Au_3 on TiN(111) whose next N layer is fully replaced by NH (lowest in energy among the heaped or upright isomers) was studied in r2SCAN+rVV10 (remark: an idealized termination), where its shortest Au-Au distance in the cluster equals 2.53 Å, its shortest adsorbate–H(surface) distance equals 2.11 Å, its net Bader charge of the cluster equals -0.30 e, its sum of the Hirshfeld spin moments of the cluster atoms equals 0.2 Bohr magnetons and its energy to detach the cluster from the support with its shape held frozen (positive if bound) equals 2.13 eV.

Within r2SCAN+rVV10, Au3 cluster on Cu(111) (lowest-energy flat-lying configuration) is found to have a shortest Au-Au distance in the cluster of 2.70 Å, a shortest adsorbate–Cu(surface) distance of 2.50 Å, a net Bader charge of the cluster of -0.77 e, a sum of the Hirshfeld spin moments of the cluster atoms of 0.0 Bohr magnetons and an energy to detach the cluster from the support with its shape held frozen (positive if bound) of 7.15 eV.

Within r2SCAN+rVV10, a 5-atom Au cluster on bare W-terminated WC(0001) (lowest-energy flat-lying configuration) is found to have a shortest Au-Au distance in the cluster of 2.85 Å, a shortest adsorbate–W(surface) distance of 2.68 Å, a net Bader charge of the cluster of -2.51 e, a sum of the Hirshfeld spin moments of the cluster atoms of 0.0 Bohr magnetons and an energy to detach the cluster from the support with its shape held frozen (positive if bound) of 12.64 eV.

a 5-atom Au cluster on Al(111) (lowest heaped or upright form) was studied in r2SCAN+rVV10, where its shortest Au-Au distance in the cluster equals 2.68 Å, its shortest adsorbate–Al(surface) distance equals 2.46 Å, its net Bader charge of the cluster equals -5.34 e, its sum of the Hirshfeld spin moments of the cluster atoms equals 0.0 Bohr magnetons and its energy to detach the cluster from the support with its shape held frozen (positive if bound) equals 10.80 eV.

a 4-atom Au cluster on bare tetragonal W2N(001), of the β-Mo2N type (lowest flat-lying form) was studied in DFT (PBEsol) (remark: the surface is metastable, as it has a lower form), where its shortest Au-Au distance in the cluster equals 2.92 Å, its shortest adsorbate–W(surface) distance equals 2.70 Å, its net Bader charge of the cluster equals -1.87 e, its sum of the Hirshfeld spin moments of the cluster atoms equals 0.0 Bohr magnetons and its energy to detach the cluster from the support with its shape held frozen (positive if bound) equals 11.16 eV.

4-atom Au cluster supported on α-cristobalite SiO2(101) with a single-silanol density of 4.9 nm⁻² (lowest in energy among the heaped or upright isomers) was studied in r2SCAN+rVV10 (remark: may include a change of the surface itself), where its shortest Au-Au distance in the cluster equals 2.53 Å, its shortest adsorbate–O(surface) distance equals 2.28 Å, its net Bader charge of the cluster equals -0.09 e, its sum of the Hirshfeld spin moments of the cluster atoms equals 0.0 Bohr magnetons and its energy to detach the cluster from the support with its shape held frozen (positive if bound) equals 1.97 eV.

Within r2SCAN+rVV10, a 2-atom Au cluster on the hydroxylated α-Al2O3(0001) surface (bridging OH density 15.3 nm⁻²) (lowest in energy among the heaped or upright isomers) is found to have a shortest Au-Au distance in the cluster of 2.47 Å, a shortest adsorbate–O(surface) distance of 2.13 Å, a net Bader charge of the cluster of -0.15 e, a sum of the Hirshfeld spin moments of the cluster atoms of 0.0 Bohr magnetons and an energy to detach the cluster from the support with its shape held frozen (positive if bound) of 1.71 eV.

Within DFT (PBEsol), a 6-atom Au cluster on θ-TaN(0001) terminated by one monolayer of NH in the next N positions (lowest-energy flat-lying configuration) (remark: an idealized termination) is found to have a shortest Au-Au distance in the cluster of 2.62 Å, a shortest adsorbate–H(surface) distance of 2.36 Å, a net Bader charge of the cluster of -0.42 e, a sum of the Hirshfeld spin moments of the cluster atoms of 0.0 Bohr magnetons and an energy to detach the cluster from the support with its shape held frozen (positive if bound) of 1.11 eV.

a 2-atom Au cluster on bare NiSi(010), in the setting Pnma, whose b is the shortest axis (lowest-energy configuration found, surface reaction allowed) was studied in r2SCAN+rVV10 (remark: may include a change of the surface itself; it reacts with the surface, and a lower structure may well be missing; the thin slab distorts; the surface is metastable, as it has a lower form), where its shortest Au-Au distance in the cluster equals 2.93 Å, its shortest adsorbate–Si(surface) distance equals 2.39 Å, its net Bader charge of the cluster equals -1.21 e, its sum of the Hirshfeld spin moments of the cluster atoms equals 0.0 Bohr magnetons and its energy to detach the cluster from the support with its shape held frozen (positive if bound) equals 6.36 eV.